Calculated properties

low-density a-InGaZnO4 (ρ = 4.75 g/cm³), O atom (bonded to 1 In, 1 Ga and 1 Zn; 2.78 Å from the defect) at an O vacancy (charge +2; the missing O was bonded to 1 In, 1 Ga and 1 Zn; nearest metals Zn at 1.9 Å, In at 2.2 Å, Ga at 2.5 Å, Ga at 3.2 Å and Ga at 3.3 Å) by r²SCAN (remark: such values missed their lab check; a learned potential made the glass) -> quadrupole coupling C_Q of ¹⁷O 4.94 MHz, field-gradient asymmetry η 0.79